compound; symmetry; case; functional; calculated widest gap near the Fermi level [eV]; calculated gap between filled and empty levels [eV]
Ga3Al5As8; #25; In substitutional on Ga (In_{Ga}) (site 1 of 2), substituted fraction x = 1/6; MS-PBEl; 1.529; 1.529